Computed values

When HfMn3 (P3m1) is calculated with r²SCAN (remark: metallic, and in good metals electrons carry most of the heat), the bulk-to-shear modulus ratio is 0.99, the compressional wave velocity is 4.60 km/s, the transverse speed of sound is 3.01 km/s, the average elastic wave velocity v_m is 3.30 km/s, the Debye temperature T_D is 394 K and the amorphous limit of the lattice thermal conductivity is 0.95 W/(m·K).
When PuScCl6 (C2/m) is calculated with r2SCAN+rVV10, the nearest-neighbour Sc–Cl distance is 2.48 Å and the nearest-neighbour Pu–Cl distance is 2.70 Å.